Calculated properties

formula, symmetry, system, functional, result, measured
AgCuNiSn, -, "slab model of the (110) surface, ca. 9 Å thick, outermost tin exchanged for gold", r2SCAN+SOC, theoretical band gap Eg 0.0 eV, -
ScAu₂, -, "slab model of the (001) surface, ca. 13 Å thick, outermost gold exchanged for copper", LDA (VWN), theoretical band gap Eg 0.0 eV, -
anatase titanium dioxide, -, "(110) face, 4.0-Å-thick slab", MACE-MPA-0 (machine-learned potential), surface energy σ 1.3 J/m^2, "TiO2 (anatase, I41/amd): mean surface energy 0.74 J/m² (anhydrous surface)"
Y₂In, No. 194, "(101̄0) face, 9.2-Å-thick slab", DFT-PBE, theoretical band gap Eg 0.0 eV, -